DFT-PBEsol gives fluorite-type Sn2Pt (-1.2% biaxial strain parallel to (110)) an electronic DOS in a window of about ±0.2 eV centered on the Fermi energy of 0.345 states/eV per atom, an average electron speed at the Fermi level of 8.675 10⁵ m/s, a ΔE vs. the undeformed cell of 2.740 meV/atom and a mean biaxial stress (tension positive) of -1.523 GPa.